DFT results

Crystal & Case & Functional & Remark & Defect formation energy of the 0 charge state for E$_{F}$ at the valence band edge [eV] & Energy of defect formation with the Fermi level at the gap centre [eV] \\
\hline
α-bismuth selenide & Sb$_{\mathrm{Bi}}$, best-case growth conditions for incorporation, μ_Sb = 0 eV and μ_Bi = -0.37 eV with the elemental standard states as zero & r²SCAN+rVV10 with HSE06 band edges & not checked against measurements & 0.04 & 0.04 \\